hexagonal La2O3 [P-3m1], Co on La's site
functional: G0W0 from r²SCAN + r²SCAN relaxation energies
remark: less sure for a partly filled d or f shell; r2SCAN misplaces the host's 4f levels; a charge may not be stable; an unsure finite-size correction; the host's gap may be too narrow; not converged with the cell's size; not checked against measurements
transition level above valence band (-3/-4): 5.21 eV

ordered Mg0.125Zn0.875Se [F-43m], C_Se defect, ordered alloy, 16e site, 3 Zn + 1 Mg neighbours at a mean 2.47 Å
functional: r²SCAN with HSE06 band edges
remark: the host's gap may be too narrow
transition level above valence band (+1/-1): 0.40 eV
transition level below conduction band (+1/-1): 2.10 eV
transition level above valence band (-1/-2): 1.88 eV
transition level below conduction band (-1/-2): 0.62 eV

cubic Y2O3 [Ia-3], Cu on Y's site, on the Y site with 6 O neighbours at a mean 2.28 Å, net spin 1 μB at charge -1 and 0 μB at charge -2
functional: HSE06
remark: it has rearranged away from the named sites
transition level above valence band (-1/-2): 3.48 eV
transition level below conduction band (-1/-2): 2.17 eV

rhombohedral LaAlO3 [R-3c], N on O's site next to Si on Al's site, in its lowest form at each charge
functional: HSE06
remark: not checked against measurements
transition level above valence band (+1/0): 1.71 eV

monoclinic ZrO2 [P21/c], Mg on Zr's site next to Sc on Zr's site, in its lowest form at each charge
functional: r2SCAN
remark: the pair may not be bound; its two charges lie on unlike sites or axes; not checked against measurements
transition level above valence band (-1/-3): 0.83 eV
pressure coefficient of the transition level's height above the valence band (-1/-3): 11 meV/GPa
pressure coefficient of the transition level's depth below the conduction band (-1/-3): -10 meV/GPa

monoclinic HfO2, Ta_Hf-N_O complex, at the O site with 4 Hf neighbors (average distance 2.20 Å), spin moment 1 μB in the +1 charge state and 0 μB in the 0 charge state, with the +1 charge state in a metastable structure
functional: r2SCAN
remark: one charge is never the lowest (negative U); this method missed its lab check
transition level above valence band (+1/0): 0.54 eV
transition level below conduction band (+1/0): 4.05 eV

WSe2 (2H, freestanding monolayer, 4% biaxial tension) with Ta in place of one W atom
functional: dielectric-dependent range-separated hybrid r²SCAN
remark: a charge is only barely stable; such values missed their lab check
transition level above valence band (+1/0): 0.04 eV
transition level below conduction band (+1/0): 1.92 eV
transition level relative to the vacuum level (+1/0): -5.81 eV

ScAl7N8 [Cm], interstitial Ar, an ordered alloy
functional: HSE06
remark: the carriers may be the host's own; a lower state may be missing; the guest may have taken a host atom's site; the host's gap may be too narrow; not converged with the cell's size; this method missed its lab check
transition level above valence band (+2/0): 1.81 eV
transition level below conduction band (+2/0): 3.53 eV

diamond cubic Si [Fd-3m], Zn on Si's site next to interstitial Cu, net spin 2 μB at charge +1 and 1 μB at charge 0
functional: r2SCAN
remark: the spin is unsure; one charge would lose its carrier to a band; depends on the cell's size; this method missed its lab check
transition level above valence band (+1/0): -0.06 eV
transition level below conduction band (+1/0): 0.83 eV

CN4Si2 [Aea2], Pt_Si defect
functional: G0W0 from r²SCAN + r²SCAN relaxation energies
remark: not converged with the cell's size; spin-orbit coupling matters here, and is left out; less sure for a partly filled d or f shell; a charge may not be stable; the carriers may be the host's own; the host's gap may be too narrow; a doubtful quasiparticle; not checked against measurements
transition level above valence band (+2/+1): 0.17 eV

Ge4SeS3 [P-1], Y on Ge's site, an ordered alloy, on the 2i site with 3 S neighbours at a mean 2.44 Å
functional: DD-RSH-CAM + a hydrogenic model with r²SCAN's band mass
remark: this method missed its lab check
transition level above valence band (+1/0): 1.54 eV
transition level below conduction band (+1/0): 0.03 eV

hexagonal MoTe2, Pb_Mo defect
functional: HSE06
remark: spin-orbit coupling matters here, and is left out
transition level above valence band (+1/0): 0.19 eV
transition level below conduction band (+1/0): 1.02 eV
transition level above valence band (0/-1): 0.63 eV
transition level below conduction band (0/-1): 0.58 eV